DFT results

Compound & System & Functional & Remark & Barrier along the proposed path, relative to the gas-phase reactant [eV] \\
\hline
the reaction AlH(CH3)2* → AlH(CH3)* + CH3* on Al-terminated γ-TiAl(110) precovered with 3.7 CH3CH(CH3)O per nm² & 1.37 nm² cell & rev-vdW-DF2 & this method missed its lab check on clean surfaces' barriers; the layer rearranges into a higher form than its reference, and a lower one may exist; the search may have missed a lower arrangement of the layer; the barrier may be far too high, as the top wasn't joined to the reactant; any barrier to entering the layer is left out; no saddle, as the path falls straight to the products; further bonds break past the saddle & -0.60 \\
reaction Co(CO)3(NO)* → Co(CO)3* + NO* on Al/Co-terminated CoAl(110) precovered with 2.2 CH3CH(CH2)CH3 per nm² & periodic surface cell of 0.91 square nanometres & RPBE//rev-vdW-DF2 & the layer rearranges into a higher form than its reference, and a lower one may exist; the barrier may be far too high, as the top wasn't joined to the reactant; no saddle, as the path falls straight to the products & -0.13 \\
reaction IrCp(CO)2* → Ir(CO)2* + (Cp)* on Ir(111) precovered with 5.6 NH per nm² & periodic surface cell of 1.61 square nanometres & rev-vdW-DF2 & this method missed its lab check on clean surfaces' barriers; the layer has a lower arrangement that the search missed; the barrier may be too high, as the path starts above the reactants' lowest state; counts from the reactant's rearranged layer; the top may be too high, as its layer is in a higher form than the reactant's; the search may have missed a lower arrangement of the layer; no saddle was found on the path & 0.17 \\
reaction MoCp2Cl2* → MoCp2Cl* + Cl* on Mo(110) precovered with 11.4 O per nm² & periodic surface cell of 1.75 square nanometres & optB88-vdW//rev-vdW-DF2 & the same calculation in rev-vdW-DF2 missed its lab check on clean surfaces' barriers; the layer has a lower arrangement that the search missed; the barrier may be far too high, as the path may not begin at the reactant's lowest pose; the layer rearranges into a higher form than its reference, and a lower one may exist; any barrier to entering the layer is left out; no saddle was found on the path & -2.20 \\